Ca2Rh2Zn3 [C2/m, No. 12]; r2SCAN meta-GGA; elastic stiffness C46: -1.6 GPa